compound	system	functional	remark	result
amorphous In-Ga-Zn-O (In:Ga:Zn = 5:1:6)	O atom (neighbours Zn at 2.19 Å (which has 6 O), In at 2.19 Å (6 O), In at 2.22 Å (6 O), In at 2.27 Å (6 O)), sample 7, generated by quenching, no defect introduced, smeared by 1 eV, energy axis anchored to the peak position measured for ZnO	r2SCAN with a full core hole	such values missed their lab check; a learned potential made the glass	O K-edge XANES onset energy at σ = 0.25 Mb 531.46 eV; O K-edge XAS centroid (528–548 eV) 538.04 eV; O K-edge XAS peak position (1st of 2 peaks) 533.1 eV; hν at the 2nd of 2 O K-edge absorption maxima 538.2 eV
amorphous In-Ga-Zn-O (In:Ga:Zn = 3:2:1)	O atom (neighbours Ga at 1.85 Å (which has 5 O), In at 2.08 Å (6 O), In at 2.15 Å (6 O)), sample 7, generated by quenching, no defect introduced, smeared by 1 eV, energy axis anchored to the peak position measured for ZnO	r2SCAN with a full core hole	such values missed their lab check; a learned potential made the glass	O K-edge XANES onset energy at σ = 0.25 Mb 531.29 eV; O K-edge XAS centroid (528–548 eV) 538.68 eV; O K-edge XAS peak position (1st of 3 peaks) 533.8 eV; hν at the 2nd of 3 O K-edge absorption maxima 539.2 eV; O K-edge absorption peak energy (3rd of 3 peaks) 546.9 eV
amorphous In-Zn-O with In:Zn = 5:1	O atom (of a hydroxyl; neighbours In at 2.26 Å (which has 6 O), In at 2.32 Å (5 O), In at 2.41 Å (6 O); H at 0.990 Å; 0.99 Å from the defect) at interstitial H (charge +1; as a hydroxyl; nearest metals In at 2.6 Å, In at 2.7 Å, In at 2.9 Å, In at 3.0 Å and In at 3.2 Å), 1 eV broadening applied, energy calibrant: measured ZnO peak	LAK with a full core hole on r2SCAN geometries	such values missed their lab check; a learned potential made the glass	O K-edge XANES onset energy at σ = 0.25 Mb 532.96 eV; O K-edge XAS centroid (528–548 eV) 539.03 eV; O K-edge XAS peak position (1st of 3 peaks) 534.9 eV; hν at the 2nd of 3 O K-edge absorption maxima 536.5 eV; O K-edge absorption peak energy (3rd of 3 peaks) 539.2 eV
amorphous In-Ga-Zn oxide (In:Ga:Zn = 3:1:1)	O atom (neighbours Zn at 1.84 Å (which has 4 O), Zn at 1.89 Å (4 O), In at 2.09 Å (6 O)), defect-free, quenched sample 5, 1 eV broadening, energy scale calibrated to ZnO's measured peak	r2SCAN with a full core hole	such values missed their lab check; a learned potential made the glass	O K-edge XANES onset energy at σ = 0.25 Mb 531.85 eV; O K-edge XAS centroid (528–548 eV) 538.66 eV; O K-edge XAS peak position (1st of 3 peaks) 534.2 eV; hν at the 2nd of 3 O K-edge absorption maxima 540.0 eV; O K-edge absorption peak energy (3rd of 3 peaks) 542.7 eV
amorphous Ga-Zn-O with Ga:Zn = 1:1	O atom (neighbours Ga at 1.82 Å (which has 4 O), Zn at 1.89 Å (4 O), Zn at 1.96 Å (4 O)), sample 4, generated by quenching, no defect introduced, smeared by 1 eV, energy axis anchored to the peak position measured for ZnO	LAK with a full core hole on r2SCAN geometries	such values missed their lab check; a learned potential made the glass	O K-edge XANES onset energy at σ = 0.25 Mb 532.29 eV; O K-edge XAS centroid (528–548 eV) 538.54 eV; O K-edge XAS peak position (1st of 4 peaks) 533.9 eV; hν at the 2nd of 4 O K-edge absorption maxima 537.4 eV; O K-edge absorption peak energy (3rd of 4 peaks) 541.2 eV; oxygen K-edge absorption peak energy (4th of 4 peaks) 544.4 eV
amorphous Ga-Zn-O with Ga:Zn = 2:1	O atom (neighbours Ga at 1.82 Å (which has 4 O), Ga at 1.87 Å (5 O), Ga at 1.92 Å (4 O)), sample 3, generated by quenching, no defect introduced, smeared by 1 eV, energy axis anchored to the peak position measured for ZnO	r2SCAN with half a core hole	such values missed their lab check; a learned potential made the glass	O K-edge XANES onset energy at σ = 0.25 Mb 533.20 eV; O K-edge XAS centroid (528–548 eV) 539.66 eV; O K-edge XAS peak position (1st of 2 peaks) 534.8 eV; hν at the 2nd of 2 O K-edge absorption maxima 539.0 eV
amorphous In-Ga oxide (In:Ga = 3:1)	random O atom, defect-free	LAK with a full core hole on r2SCAN geometries	such values missed their lab check; a learned potential made the glass	onset energy E_onset of the O K absorption edge at 0.25 Mb (average of the 11 sites with a first coordination shell of 3 In, 1 eV broadening, calibrated against the measured ZnO peak) 531.36 eV; O K-edge XANES onset at 0.25 Mb (mean of the 16 sites with 3 In and 1 Ga nearest neighbours, broadened by 1 eV, energy scale aligned to the measured ZnO peak) 532.08 eV; onset energy E_onset of the O K absorption edge at 0.25 Mb (average of the 11 sites with a first coordination shell of 4 In, 1 eV broadening, calibrated against the measured ZnO peak) 531.59 eV; O K-edge XANES onset at 0.25 Mb (mean of the 8 sites with 1 In and 2 Ga nearest neighbours, broadened by 1 eV, energy scale aligned to the measured ZnO peak) 532.27 eV; 64-site mean of the normalised first moment M_1/M_0 of the O K-edge XAS (528–548 eV integration window, 1 eV broadening, calibrated against the measured ZnO peak) 538.36 eV; center of gravity of the O K-edge absorption spectrum between 528 and 548 eV (broadened by 1 eV, calibrated against the measured peak of ZnO, lowest of 64 sites) 537.87 eV
amorphous In-Zn oxide (In:Zn = 1:2)	O atom (neighbours In at 2.09 Å (which has 5 O), In at 2.22 Å (6 O), In at 2.29 Å (6 O), In at 2.31 Å (6 O)), defect-free, quenched sample 6, 1 eV broadening, energy scale calibrated to ZnO's measured peak	LAK with a full core hole on r2SCAN geometries	such values missed their lab check; a learned potential made the glass	O K-edge XANES onset energy at σ = 0.25 Mb 531.24 eV; O K-edge XAS centroid (528–548 eV) 538.09 eV; O K-edge XAS peak position (1st of 2 peaks) 533.5 eV; hν at the 2nd of 2 O K-edge absorption maxima 538.6 eV
amorphous In-Zn-O with In:Zn = 1:1	O atom (neighbours Zn at 1.94 Å (which has 4 O), Zn at 1.98 Å (5 O), In at 2.11 Å (5 O), In at 2.21 Å (6 O)), sample 6, generated by quenching, no defect introduced, smeared by 1 eV, energy axis anchored to the peak position measured for ZnO	r2SCAN with a full core hole	such values missed their lab check; a learned potential made the glass	O K-edge XANES onset energy at σ = 0.25 Mb 532.23 eV; O K-edge XAS centroid (528–548 eV) 538.60 eV; O K-edge XAS peak position (1st of 3 peaks) 534.2 eV; hν at the 2nd of 3 O K-edge absorption maxima 537.1 eV; O K-edge absorption peak energy (3rd of 3 peaks) 544.7 eV
am-In2O3	O atom (neighbours In at 2.06 Å (which has 5 O), In at 2.15 Å (5 O), In at 2.20 Å (5 O), In at 2.33 Å (6 O)), sample 6, generated by quenching, no defect introduced, smeared by 1 eV, energy axis anchored to the peak position measured for ZnO	r2SCAN with half a core hole	such values missed their lab check; a learned potential made the glass	O K-edge XANES onset energy at σ = 0.25 Mb 531.45 eV; O K-edge XAS centroid (528–548 eV) 538.48 eV; O K-edge XAS peak position (1st of 2 peaks) 533.5 eV; hν at the 2nd of 2 O K-edge absorption maxima 540.9 eV
amorphous In-Ga-Zn oxide (In:Ga:Zn = 10:1:1)	mean spectrum of 8 random O atoms, defect-free, quenched sample 7, 1 eV broadening, energy scale calibrated to ZnO's measured peak	LAK with a full core hole on r2SCAN geometries	such values missed their lab check; a learned potential made the glass	O K-edge XANES onset energy at σ = 0.25 Mb 531.41 eV; O K-edge XAS centroid (528–548 eV) 538.37 eV; O K-edge XAS peak position (1st of 2 peaks) 533.3 eV; hν at the 2nd of 2 O K-edge absorption maxima 538.5 eV
amorphous In-Zn-O with In:Zn = 2:1	O atom (neighbours Zn at 1.96 Å (which has 4 O), Zn at 2.01 Å (5 O), In at 2.09 Å (5 O), In at 2.52 Å (6 O)), sample 2, generated by quenching, no defect introduced, smeared by 1 eV, energy axis anchored to the peak position measured for ZnO	r2SCAN with half a core hole	such values missed their lab check; a learned potential made the glass	O K-edge XANES onset energy at σ = 0.25 Mb 531.53 eV; O K-edge XAS centroid (528–548 eV) 538.34 eV; energy position E_max of the only O K-edge XAS maximum 536.1 eV
amorphous Ga-Zn-O with Ga:Zn = 5:1	O atom (neighbours Ga at 1.82 Å (which has 4 O), Ga at 1.87 Å (4 O), Zn at 2.26 Å (5 O)), no defects, quench no. 4, restructured to lower energy, spectral broadening 1 eV, energy calibration based on the experimental peak position of ZnO	LAK with a full core hole on r2SCAN geometries	such values missed their lab check; a learned potential made the glass	O K-edge XANES onset energy at σ = 0.25 Mb 532.28 eV; O K-edge XAS centroid (528–548 eV) 538.36 eV; O K-edge XAS peak position (1st of 2 peaks) 534.5 eV; hν at the 2nd of 2 O K-edge absorption maxima 546.1 eV
amorphous In-Ga-Zn-O (In:Ga:Zn = 4:1:1)	O atom (neighbours Zn at 2.02 Å (which has 4 O), In at 2.16 Å (5 O), In at 2.16 Å (6 O), In at 2.39 Å (7 O)), sample 6, generated by quenching, no defect introduced, smeared by 1 eV, energy axis anchored to the peak position measured for ZnO	LAK with a full core hole on r2SCAN geometries	such values missed their lab check; a learned potential made the glass	O K-edge XANES onset energy at σ = 0.25 Mb 531.56 eV; O K-edge XAS centroid (528–548 eV) 537.99 eV; O K-edge XAS peak position (1st of 2 peaks) 533.7 eV; hν at the 2nd of 2 O K-edge absorption maxima 537.3 eV
amorphous Ga-Zn-O with Ga:Zn = 1:5	O atom (neighbours Ga at 1.82 Å (which has 4 O), Zn at 1.94 Å (4 O), Zn at 1.96 Å (4 O)), sample 7, generated by quenching, no defect introduced, smeared by 1 eV, energy axis anchored to the peak position measured for ZnO	r2SCAN with half a core hole	such values missed their lab check; a learned potential made the glass	O K-edge XANES onset energy at σ = 0.25 Mb 532.07 eV; O K-edge XAS centroid (528–548 eV) 538.92 eV; O K-edge XAS peak position (1st of 3 peaks) 534.3 eV; hν at the 2nd of 3 O K-edge absorption maxima 537.1 eV; O K-edge absorption peak energy (3rd of 3 peaks) 545.7 eV
low-density a-InGaZnO4 (ρ = 5.53 g/cm³)	O atom (neighbours Ga at 1.83 Å (which has 4 O), In at 2.09 Å (5 O), In at 2.19 Å (5 O)), sample 5, generated by quenching, no defect introduced, smeared by 1 eV, energy axis anchored to the peak position measured for ZnO	r2SCAN with half a core hole	such values missed their lab check; a learned potential made the glass	O K-edge XANES onset energy at σ = 0.25 Mb 531.64 eV; O K-edge XAS centroid (528–548 eV) 538.76 eV; O K-edge XAS peak position (1st of 3 peaks) 533.5 eV; hν at the 2nd of 3 O K-edge absorption maxima 537.8 eV; O K-edge absorption peak energy (3rd of 3 peaks) 544.9 eV
amorphous In-Zn oxide (In:Zn = 1:3)	mean spectrum of 8 random O atoms, defect-free, quenched sample 7, 1 eV broadening, energy scale calibrated to ZnO's measured peak	r2SCAN with a full core hole	such values missed their lab check; a learned potential made the glass	O K-edge XANES onset energy at σ = 0.25 Mb 531.82 eV; O K-edge XAS centroid (528–548 eV) 538.50 eV; energy position E_max of the only O K-edge XAS maximum 534.6 eV
amorphous In-Ga-Zn oxide (In:Ga:Zn = 1:4:1)	random O atom, defect-free	r2SCAN with a full core hole	such values missed their lab check; a learned potential made the glass	O K-edge XANES onset at 0.25 Mb (mean of the 3 sites with 3 Ga and 1 Zn nearest neighbours, broadened by 1 eV, energy scale aligned to the measured ZnO peak) 532.79 eV; O K-edge XANES onset at 0.25 Mb (mean of the 15 sites with 1 In and 2 Ga nearest neighbours, broadened by 1 eV, energy scale aligned to the measured ZnO peak) 532.32 eV; onset energy E_onset of the O K absorption edge at 0.25 Mb (average of the 3 sites with a first coordination shell of 1 In, 2 Ga and 1 Zn, 1 eV broadening, calibrated against the measured ZnO peak) 532.76 eV; onset energy E_onset of the O K absorption edge at 0.25 Mb (average of the 4 sites with a first coordination shell of 1 In, 1 Ga and 1 Zn, 1 eV broadening, calibrated against the measured ZnO peak) 531.96 eV; 64-site mean of the normalised first moment M_1/M_0 of the O K-edge XAS (528–548 eV integration window, 1 eV broadening, calibrated against the measured ZnO peak) 538.72 eV; center of gravity of the O K-edge absorption spectrum between 528 and 548 eV (broadened by 1 eV, calibrated against the measured peak of ZnO, lowest of 64 sites) 538.18 eV
amorphous In-Ga-Zn oxide (In:Ga:Zn = 2:3:1)	O atom (neighbours Ga at 1.81 Å (which has 4 O), In at 2.11 Å (5 O), In at 2.18 Å (5 O)), defect-free, quenched sample 7, 1 eV broadening, energy scale calibrated to ZnO's measured peak	LAK with a full core hole on r2SCAN geometries	such values missed their lab check; a learned potential made the glass	O K-edge XANES onset energy at σ = 0.25 Mb 531.96 eV; O K-edge XAS centroid (528–548 eV) 538.52 eV; O K-edge XAS peak position (1st of 3 peaks) 533.6 eV; hν at the 2nd of 3 O K-edge absorption maxima 536.4 eV; O K-edge absorption peak energy (3rd of 3 peaks) 543.5 eV
amorphous In-Ga-Zn-O (In:Ga:Zn = 2:2:1)	O atom (neighbours Ga at 1.95 Å (which has 5 O), Ga at 2.01 Å (5 O), In at 2.18 Å (6 O), In at 2.42 Å (5 O)), sample 5, generated by quenching, no defect introduced, smeared by 1 eV, energy axis anchored to the peak position measured for ZnO	LAK with a full core hole on r2SCAN geometries	such values missed their lab check; a learned potential made the glass	O K-edge XANES onset energy at σ = 0.25 Mb 532.07 eV; O K-edge XAS centroid (528–548 eV) 538.42 eV; O K-edge XAS peak position (1st of 2 peaks) 533.8 eV; hν at the 2nd of 2 O K-edge absorption maxima 539.3 eV
amorphous In-Ga-Zn oxide (In:Ga:Zn = 1:2:1)	O atom (neighbours Ga at 1.85 Å (which has 4 O), Ga at 1.87 Å (5 O), Zn at 2.00 Å (4 O), Ga at 2.14 Å (5 O)), defect-free, quenched sample 7, 1 eV broadening, energy scale calibrated to ZnO's measured peak	LAK with a full core hole on r2SCAN geometries	such values missed their lab check; a learned potential made the glass	O K-edge XANES onset energy at σ = 0.25 Mb 533.36 eV; O K-edge XAS centroid (528–548 eV) 539.18 eV; O K-edge XAS peak position (1st of 3 peaks) 535.5 eV; hν at the 2nd of 3 O K-edge absorption maxima 539.5 eV; O K-edge absorption peak energy (3rd of 3 peaks) 544.3 eV
am-Ga2O3	O atom (neighbours Ga at 1.80 Å (which has 4 O), Ga at 1.96 Å (5 O), Ga at 1.98 Å (5 O)), no defects, quench no. 7, restructured to lower energy, spectral broadening 1 eV, energy calibration based on the experimental peak position of ZnO	LAK with a full core hole on r2SCAN geometries	such values missed their lab check; a learned potential made the glass	O K-edge XANES onset energy at σ = 0.25 Mb 532.85 eV; O K-edge XAS centroid (528–548 eV) 538.80 eV; O K-edge XAS peak position (1st of 2 peaks) 534.5 eV; hν at the 2nd of 2 O K-edge absorption maxima 542.7 eV
amorphous In-Ga-Zn-O (In:Ga:Zn = 5:1:3)	O atom (neighbours Zn at 2.00 Å (which has 4 O), In at 2.18 Å (6 O), In at 2.22 Å (6 O), In at 2.25 Å (5 O)), sample 5, generated by quenching, no defect introduced, smeared by 1 eV, energy axis anchored to the peak position measured for ZnO	r2SCAN with a full core hole	such values missed their lab check; a learned potential made the glass	O K-edge XANES onset energy at σ = 0.25 Mb 531.28 eV; O K-edge XAS centroid (528–548 eV) 538.28 eV; O K-edge XAS peak position (1st of 2 peaks) 532.7 eV; hν at the 2nd of 2 O K-edge absorption maxima 538.1 eV
amorphous In-Ga oxide (In:Ga = 2:1)	O atom (neighbours In at 2.06 Å (which has 6 O), In at 2.06 Å (7 O), In at 2.08 Å (6 O)), defect-free, quenched sample 7, 1 eV broadening, energy scale calibrated to ZnO's measured peak	LAK with a full core hole on r2SCAN geometries	such values missed their lab check; a learned potential made the glass	O K-edge XANES onset energy at σ = 0.25 Mb 531.39 eV; O K-edge XAS centroid (528–548 eV) 538.44 eV; O K-edge XAS peak position (1st of 4 peaks) 532.9 eV; hν at the 2nd of 4 O K-edge absorption maxima 535.2 eV; O K-edge absorption peak energy (3rd of 4 peaks) 538.8 eV; oxygen K-edge absorption peak energy (4th of 4 peaks) 546.9 eV
amorphous In-Ga-Zn oxide (In:Ga:Zn = 1:3:6)	O atom (neighbours Ga at 1.85 Å (which has 4 O), Zn at 2.01 Å (3 O), Zn at 2.07 Å (5 O), Ga at 2.13 Å (5 O); 2.76 Å from the defect) at an O vacancy (charge 0; the missing O was bonded to 1 Ga and 3 Zn; nearest metals Zn at 1.7 Å, Zn at 1.7 Å, Zn at 1.9 Å, Ga at 2.1 Å and Ga at 3.3 Å), 1 eV broadening, energy scale calibrated to ZnO's measured peak	r2SCAN with a full core hole	such values missed their lab check; a learned potential made the glass	O K-edge XANES onset energy at σ = 0.25 Mb 532.07 eV; O K-edge XAS centroid (528–548 eV) 538.65 eV; O K-edge XAS peak position (1st of 3 peaks) 534.1 eV; hν at the 2nd of 3 O K-edge absorption maxima 539.9 eV; O K-edge absorption peak energy (3rd of 3 peaks) 546.4 eV
amorphous In-Ga-O with In:Ga = 1:5	O atom (neighbours Ga at 1.82 Å (which has 5 O), In at 2.07 Å (5 O), In at 2.08 Å (6 O)), sample 5, generated by quenching, no defect introduced, smeared by 1 eV, energy axis anchored to the peak position measured for ZnO	r2SCAN with a full core hole	such values missed their lab check; a learned potential made the glass	O K-edge XANES onset energy at σ = 0.25 Mb 532.18 eV; O K-edge XAS centroid (528–548 eV) 538.76 eV; O K-edge XAS peak position (1st of 3 peaks) 533.7 eV; hν at the 2nd of 3 O K-edge absorption maxima 537.5 eV; O K-edge absorption peak energy (3rd of 3 peaks) 539.8 eV